amorphous Ga-Zn oxide (Ga:Zn = 5:1), O atom (bonded to 2 Ga and 1 Zn at 1.86 to 1.92 Å), defect-free, quenched sample 2
functional: r2SCAN with semicore states
remark: such values missed their lab check; a learned potential made the glass
¹⁷O quadrupolar coupling constant C_Q: 4.86 MHz

BF/Mo(110)
functional: rev-vdW-DF2
shortest B–Mo bond length between adsorbate and surface: 2.23 Å
intramolecular B–F bond length of the adsorbed species: 1.33 Å

*CHCHCHCHC + *O → *CCHCHCHC + *OH on Co(0001)
functional: r2SCAN+rVV10//rev-vdW-DF2
remark: the same calculation in rev-vdW-DF2 missed its lab check; its magnetic state may differ from rev-vdW-DF2's; the program warned about an electronic state
transition-state energy relative to the separately adsorbed reactants: 1.02 eV

dissociation of adsorbed CHCHCHCC into adsorbed CCHCHCC and H on Ru(10-11)
functional: harmonic transition-state theory on optB88-vdW//rev-vdW-DF2
remark: the same calculation in rev-vdW-DF2 missed its lab check on barriers
log10(k<sub>f</sub>/s⁻¹) at 200 °C: 8.9
log10(k<sub>f</sub>/s⁻¹) at 300 °C: 9.7
log10(k<sub>f</sub>/s⁻¹) at 400 °C: 10.3
log10 of the reverse rate coefficient in s⁻¹ per surface site at 300 °C, for unit coverages of the reacting species: 6.1

bare monoclinic HfO2(-111), ordered monolayer of the carboxylic acid C13H26O2 (R-COOH → RCOO* + H*, R = dodecyl, H* on a surface anion), 2.29 molecules per nm², 1 per cell
functional: BEEF-vdW on rev-vdW-DF2 geometries
remark: this kind of calculation missed its lab check; such changes were mostly too negative
ΔΦ (vacuum level shift, no band bending): -1.40 eV

gaseous CH2FCHF2, name: 1,1,2-trifluoroethane
functional: ωB97M-V//ωB97X-D3(BJ)
adiabatic IP: 11.36 eV

Hf(N(CH<sub>3</sub>)<sub>2</sub>)(NH)* on Hf/N-terminated HfN(100)
functional: r2SCAN+rVV10//rev-vdW-DF2
remark: the same calculation in rev-vdW-DF2 missed its lab check; the program warned about an electronic state
energy of formation from Hf(s), CH<sub>4</sub>(g), NH<sub>3</sub>(g) and H<sub>2</sub>(g): -0.60 eV

adlayer of CH on the Si termination of MnP-type RhSi(011) in the b < a < c setting, 1.58 nm² cell
functional: optB88-vdW//rev-vdW-DF2
remark: not checked against measurements
E<sub>form</sub> per adsorbate (mean, 0.6 nm⁻², reference states CH<sub>4</sub>(g), H<sub>2</sub>(g)): 2.03 eV